Crystal	Space group	Case	Method	Remark	Result
germanium grain-boundary diffusion along the CSL Σ5 (210)[001] symmetric tilt boundary in face-centred cubic iridium	-	-	RPBE	the same calculation in r2SCAN missed its lab check	energy of Ge in the substitutional position above its ground-state configuration there 0.00 eV; energy of the Ge_Ir–V_Ir pair relative to the most stable Ge state there 1.04 eV; relative energy of the Ge interstitial or interstitialcy, referenced to the most stable Ge state there 1.04 eV
gaseous Si(OMe)3(dmae)	-	name: (2-dimethylaminoethoxy)trimethoxysilane	G0W0@ωB97X-D3(BJ)//ωB97X-D3(BJ)	-	negative of the energy of occupied level 13 relative to vacuum, counted from the highest, degenerate levels grouped 15.1 eV; negative of the energy of occupied level 14 relative to vacuum, counted from the highest, degenerate levels grouped 15.3 eV; negative of the energy of occupied level 15 relative to vacuum, counted from the highest, degenerate levels grouped 15.6 eV; negative of the energy of occupied level 16 relative to vacuum, counted from the highest, degenerate levels grouped 16.1 eV; negative of the energy of occupied level 17 relative to vacuum, counted from the highest, degenerate levels grouped 16.4 eV; negative of the energy of occupied level 18 relative to vacuum, counted from the highest, degenerate levels grouped 16.8 eV
polar orthorhombic (Pca21) HfO2 with Gd on 12.5% of the cation sites and compensating vacancies on 3.12% of the O sites	-	(111) film at 0% biaxial strain, one quasi-random Hf28Gd4O62 cell, uniform polarization reversal through the tetragonal structure	r²SCAN+rVV10	the tetragonal structure is distorted; 4f levels left out	transition-state cell volume normalized per cation site 33.95 Å³; calculated VBM–CBM gap (at the transition state) 4.44 eV
reaction TiF$_4$* + SiCl$_3$* → TiF$_3$* + SiCl$_3$F* on the Si/Ti-terminated Ti$_5$Si$_3$(0001) surface	-	-	harmonic transition-state theory on rev-vdW-DF2	this method missed its lab check on barriers; the program warned about an electronic state; the barrier may be too low, as DFT didn't follow the whole path; a much lower path may exist	log10 of the forward reaction rate per site in s⁻¹ at unit coverages and 200 °C -3.3; log10 of the forward reaction rate per site in s⁻¹ at unit coverages and 300 °C -0.5; log10 of the forward reaction rate per site in s⁻¹ at unit coverages and 400 °C 1.6; log10 of the site-normalized backward rate constant in s⁻¹ at unit coverages, 300 °C 3.3
symmetrically dimerized bare diamond(100)(2×1) surface	-	surface C atom (bonded to 3 C, and to O of the adsorbate; 0.1 Å above the adsorbate-free surface's top heavy atom; one of 2 alike) beside reacted acetic acid (split into C2H3O2 (on C) and H (on C)), at a coverage of 0.99/nm²	r²SCAN ΔSCF on r²SCAN+rVV10 geometries	other products may be lower	C 1s core ionization energy (relative to the vacuum level of the surface with no adsorbate, calibrated using one experimental peak) 291.66 eV; carbon 1s core-electron binding energy shift (ΔCEBE) from the same level in the substrate 0.71 eV; initial-state component of the C 1s binding energy shift with respect to the substrate line 0.65 eV; C 1s final-state shift vs. the substrate line 0.06 eV
α-Al$_2$O$_3$	R$\bar{3}$c	indium incorporated on the aluminum sublattice (InAl), total magnetic moment 0 μB for q = 0 and 1 μB for q = -1	r2SCAN meta-GGA	one charge is never the lowest (negative U); such energies were too low in their lab check	vertical photoionization energy for electron emission from charge state -1 2.07 eV; vertical emission energy for radiative capture of a hole by the defect in charge state -1 5.08 eV
a regular As-As bond near the interface of Al2O3 on As-terminated In0.5Ga0.5As(001)	-	1.2 Å into the In0.5Ga0.5As from interface 2, the lower As-terminated (001) face of In0.5Ga0.5As against Al2O3, total charge 0, reaction: among the atoms of As-As + HF, a step that breaks As-H, As-As and Al-F and forms As-As, As-H, Al-O, Al-F, O-Al and Al-F	HISS	one path at one site in one model; not checked against measurements	formation energy of the initial state from the neutral site and gas-phase HF -0.78 eV; ΔE$_{FS}$ vs. neutral site + HF(g) -1.75 eV
transition state of the gas-phase oxidative addition Ir(acac)(cod) + SiH2Cl2 → IrH(SiHCl2)(acac)(cod)	-	singlet path; acac: acetylacetonate, cod: 1,5-cyclooctadiene	ωB97X-D3(BJ)	-	modulus of the imaginary frequency ω‡ 85 1/cm; q$_{Hirshfeld}$ (first reactant fragment) 0.05 e
cubic Mo	Im$\bar{3}$m	Ta_Mo-H_i pair, supercell size: 108 sites	PBEsol on rescaled r²SCAN geometries	not checked against measurements; only an order of magnitude, with no vibrational entropy	log₁₀ K$_{pair}$ at 100 °C (dilute-limit equilibrium ratio of pair concentration to the product of isolated-solute concentrations, all per host atom) 1.6; log₁₀ K$_{pair}$ at 400 °C (dilute-limit equilibrium ratio of pair concentration to the product of isolated-solute concentrations, all per host atom) 1.4
clean (0001) surface of titanium	-	C atom (in C5H7O; bonded to 3 H and C; one of 2 alike) of reacted acetylacetone (enol) (split into C5H7O (on Ti), O (on Ti) and H (on Ti)), at a coverage of 0.84/nm²	r²SCAN+rVV10	other products may be lower	shortest C–H bond 1.09 Å; longest C–H bond 1.10 Å; C–C bond length 1.51 Å; height along the surface normal, measured from the adsorbate-free slab's topmost heavy atom 2.8 Å
the reaction [CH3][N]1[Si]2[N]([CH3])[C]12[CH3]* → cyclo[C(CH3)(NCH3)N(CH3)Si]* on Co(0001)	-	-	harmonic transition-state theory on r²SCAN+rVV10//rev-vdW-DF2	the same calculation in rev-vdW-DF2 missed its lab check on barriers; further bonds break past the saddle	log10 k$_{fwd}$ (s⁻¹) at 200 °C 0.6; log10 k$_{fwd}$ (s⁻¹) at 300 °C 2.3; log10 k$_{fwd}$ (s⁻¹) at 400 °C 3.5
fluorinated ($\bar{1}$11)-oriented surface of monoclinic-phase HfO$_2$ with fluorine at 18.3 atoms per square nanometre	-	recoil ejection of O from the surface, kick 50° from the outward normal at a random open azimuth to the O atom with 3 O-Hf bonds to the surface, 1.84 Å below the highest atom, 1.31 nm² cell at 0 K	PBEsol on r²SCAN geometries	not checked against measurements	energy to remove a neutral O atom to infinity without relaxation 10.17 eV
amorphous In-Ga-Zn oxide (In:Ga:Zn = 4:1:1)	-	O atom (bonded to 4 In; 2.60 Å from the defect) at an O vacancy (charge +2; the missing O was bonded to 4 In; nearest metals In at 2.2 Å, In at 2.5 Å, In at 2.5 Å, In at 2.6 Å and In at 3.1 Å)	r2SCAN meta-GGA	not checked against measurements; a learned potential made the glass; without the cell's charged background, about 0.2 eV higher per unit of positive charge; with the core hole its sign may differ	initial-state O 1s core-level shift (CLS) from the mean O binding energy in the defect-free film 0.51 eV; O 1s binding energy shift without final-state effects, relative to the same atom in the absence of the defect 0.59 eV
a-Ga$_2$O$_3$	-	O atom (bonded to 3 Ga; 2.73 Å from the defect) at interstitial H (charge -1; as a hydroxyl; nearest metals Ga at 2.5 Å, Ga at 2.6 Å, Ga at 3.1 Å, Ga at 3.1 Å and Ga at 3.2 Å)	r2SCAN meta-GGA	not checked against measurements; a learned potential made the glass; metals trap two of the electrons; includes a lasting rearrangement of the glass; without the cell's charged background, about 0.2 eV higher per unit of positive charge; with the core hole its sign may differ	initial-state O 1s core-level shift (CLS) from the mean O binding energy in the defect-free film -0.64 eV; O 1s binding energy shift without final-state effects, relative to the same atom in the absence of the defect 0.09 eV
neutral Al–Sb bond hydrolysis in Al(OH)$_2$(H$_2$O)–SbH$_2$ (AlSb cluster model) in water	-	hydrolysis pathway, in pure water, 3 extra water molecules treated explicitly	ωB97M-V/C-PCM//B3LYP-D4	this method missed its lab check; includes the metal's uptake of water; the metal may hold too few waters	ΔG(INT) vs. separated reactants, bond cleaved and no new non-water ligand on the metal, 25 °C -7.4 kJ mol⁻¹; ΔG‡(TS2, H transfer) measured from the separated reactants at 25 °C 1.4 kJ mol⁻¹
Si–Ge oxidation by HO$_2$⁻(aq) in SiGe modeled as the Si(OH)$_3$-Ge(GeH$_3$)$_3$ cluster	-	multistep oxidation in 1 M etchant with 3 extra explicit solvent waters	r²SCAN-D4/SMD//B3LYP-D4	this method missed its lab check; the change with temperature is unreliable; a structure keeps a stray imaginary mode; ωB97M-V's barriers for Ge and SiGe are far above those from measured etch rates	base-10 logarithm of the per-bond Eyring rate in s⁻¹ at 80 °C and an etchant concentration of 1 mol L⁻¹ 7.4
aluminum nitride (AlN)	-	zirconium-vacancy pair (ZrAl–VN), charge 0, spin 1, about Cs symmetry, nucleus: N with 4 Al at 1.87 to 1.91 Å, 3.56 Å from the atom with the most spin, mean of 2 alike	PBEsol on HSE06 geometries	the sign means little, as η is near 1	¹⁴N quadrupole coupling constant e²qQ/h -0.14 MHz
SiHCl$_3$* → SiCl$_3$* + H* on Cl-precovered, Si-terminated tetragonal MoSi$_2$(112) (8.1 Cl/nm²)	-	A = 1.24 nm²	r²SCAN+rVV10//rev-vdW-DF2	the same calculation in rev-vdW-DF2 missed its lab check on clean surfaces' barriers; the layer has a lower arrangement that the search missed; the surface itself rearranges; the layer rearranges into a higher form than its reference, and a lower one may exist; may include a further rebuilding of the surface	apparent activation energy relative to the gas-phase reactant 2.06 eV
α-quartz SiO2(10-10) with 7.6 vicinal silanols per nm²	-	etch step (*O)Si(OH)3 + H2O(g) + H2O(g) → *OH + H2O(g) + Si(OH)4(g) (H2O breaking the last Si-O back bond, with a second H2O as the proton's relay; once the site has reacted with 2 H2O), 1.31 nm² cell	HSE06-D3(BJ)//r²SCAN+rVV10	r2SCAN+rVV10 missed its lab check on barriers; a better way to the gas may need less; a higher saddle may lie on the way; other bonds change too	ΔE$_{overall}$ (maximum of later-state minus earlier-state energy, incl. desorption) 2.31 eV
beta-Si$_3$N$_4$	-	technetium incorporated on the silicon sublattice (TcSi), total magnetic moment 0 μB for q = -1 and 1 μB for q = -2	r2SCAN meta-GGA	such values missed their lab check	FWHM at 0 K of the luminescence from hole capture by a centre of charge -2 0.53 eV
pseudomorphic Al$_{0.25}$Ga$_{0.75}$N/GaN(0001)	-	added O atom (bonded to 4 Ga at 2.03 to 2.06 Å; 1.6 Å into the GaN from the interface at the Ga face (0001) of GaN) at an N vacancy with added O (charge +1; 1.6 Å into the GaN from the interface at the Ga face (0001) of GaN) in a stack	HSE06 hybrid DFT	one small model of the interface; the alloy is an ordered stand-in	q$_{IAO}$(O) in the ground state -0.70 e
amorphous In-Ga-Zn oxide (In:Ga:Zn = 2:3:1)	-	O atom (bonded to 1 In and 2 Ga at 1.82 to 2.25 Å), defect-free, quenched sample 3	HSE06 on r²SCAN geometries	such values missed their lab check; a learned potential made the glass	¹⁷O QCC (C_Q) 5.71 MHz
F-covered bixbyite In$_2$O$_3$(111) with 3.4 F atoms per nm²	-	ligand transfer F* + GaCl3 → Cl* + GaFCl2, which hands Cl to a top In atom (originally bonded to 3 O and 3 F), cell area 1.78 nm²	HSE06-D3(BJ)//r²SCAN+rVV10	r2SCAN+rVV10 missed its lab check on barriers; a higher saddle may lie on the way; the reagent may bind far more strongly at the surface's O	energy barrier from the adsorbed state 1.22 eV
amorphous Ga-Zn oxide (Ga:Zn = 5:1)	-	O atom (bonded to 3 Ga; 2.83 Å from the defect) (the lower in shift of 2 such) at an O vacancy holding one H (charge -1; as H on metal; the missing O was bonded to 2 Ga and 1 Zn; nearest metals Ga at 1.6 Å, Ga at 1.6 Å, Zn at 2.3 Å, Ga at 2.9 Å and Ga at 3.1 Å)	r2SCAN meta-GGA	not checked against measurements; a learned potential made the glass; metals trap two of the electrons; without the cell's charged background, about 0.2 eV higher per unit of positive charge; with the core hole its sign may differ	initial-state O 1s core-level shift (CLS) from the mean O binding energy in the defect-free film 0.17 eV; O 1s binding energy shift without final-state effects, relative to the same atom in the absence of the defect -0.10 eV
Ni at the Cu(111)/C-terminated 3C-SiC($\bar{1}$$\bar{1}$$\bar{1}$) coincidence interface	-	interfacial solute density of one atom per 0.72 nm², 13:9 surface cells in coincidence at 13.9°, SiC side strained by -1.4% and -1.4%	RPBE	not checked against measurements; an idealized interface, with no sites tried inside the SiC	minimum segregation energy over all sites, relative to a substitutional site in bulk Cu (negative if bound) -0.02 eV
gas-phase protolysis MnCp2 + HCl → MnCpCl + CpH	-	-	PW6B95-D3(BJ)//ωB97X-D3(BJ)	the same calculation in ωB97M-V missed its lab check on transition metals' reaction enthalpies; a ground state's spin is unsure	ΔH of reaction at 298 K -47.6 kJ mol⁻¹
aqueous-phase HCl attack that cleaves the Ti–O bond of the Ti-silicate model cluster Ti(OH)$_3$-OSi(OH)$_3$	-	explicit solvation by 3 extra waters, 1 molar etchant in preassociated form, bond from metal to entering group formed first	ωB97M-V/C-PCM//B3LYP-D4	this method missed its lab check; the vibrations don't confirm a saddle; includes the metal's uptake of water; the metal may hold too few waters; forms with a further bridge, which can be much lower, were left out	TS3 free energy vs. free reactants (Ti-O bond rupture, 25 °C) -5.4 kJ mol⁻¹
amorphous In-Ga-Zn oxide (In:Ga:Zn = 3:2:1)	-	In atom (bonded to 6 O; 3.81 Å from the defect) at an O vacancy (charge +2; the missing O was bonded to 4 In; nearest metals In at 2.2 Å, In at 2.4 Å, In at 2.5 Å, In at 2.5 Å and In at 3.0 Å)	LAK on r²SCAN geometries	such values missed their lab check, which had only other elements; a learned potential made the glass; the sign means little, as η is near 1	nuclear quadrupole interaction constant C_Q(¹¹⁵In) 125 MHz
the gas-phase addition Mo((CH3)3CN)2Cl2 + NH3 → Mo((CH3)3CNH)((CH3)3CN)(NH2)Cl2	-	-	ωB97X-D3(BJ)	-	ΔS‡ (298 K, 1 bar, singlet path, vs. separated reactants) -166.2 J/(mol K); zero-point energy correction to the activation enthalpy from separated reactants (singlet pathway) -0.7 kJ mol⁻¹
the aqueous oxidation of the Si-Si bond of Si(SiH3)F2-SiH3 (a cluster model of silicon) by H2O2	-	2 further explicit waters, etchant at 1 mol/L, multistep oxidation	ωB97M-V/C-PCM//B3LYP-D4	this method missed its lab check	Gibbs free energy of activation ΔG‡ at 25 °C for the greatest climb from the reactants or any previously reached minimum 81.5 kJ mol⁻¹; base-10 logarithm of the per-bond Eyring rate in s⁻¹ at 25 °C and an etchant concentration of 1 mol L⁻¹ -1.5
gallium arsenide (GaAs)	-	manganese incorporated on the gallium sublattice (MnGa), charge -1, spin 5/2, about Td symmetry, nucleus: As with 4 Ga at 2.45 to 2.46 Å, 10.13 Å from the atom with the most spin, mean of 12 alike	HSE06 hybrid DFT	the isotropic part lacks core polarization; in a test radical the isotropic part was over 25% off the all-electron value	⁷⁵As isotropic hyperfine coupling constant a$_{iso}$ 0.81 MHz; ⁷⁵As dipolar hyperfine coupling A$_{dip}$ (A∥ = A$_{iso}$ + 2A_dip) 0.07 MHz
amorphous In-Ga oxide (In:Ga = 3:1)	-	Ga atom (with a share of the trapped electrons; neighbours O at 1.86, 1.92 and 2.02 Å; nearest metal In at 2.68 Å; 2.37 Å from the defect) at interstitial H (charge -1; as a hydroxyl; nearest metals Ga at 2.3 Å, Ga at 2.4 Å, In at 2.8 Å, In at 3.0 Å and In at 3.1 Å)	LAK ΔSCF on r²SCAN geometries	not checked against measurements; a learned potential made the glass; it may ionize in a larger cell; metals trap two of the electrons, and in HSE06 such forms are almost never as stable as charge +1; without the cell's charged background, about 0.2 eV higher per unit of positive charge	ΔBE(Ga 2p) relative to the Ga mean in the defect-free film -0.74 eV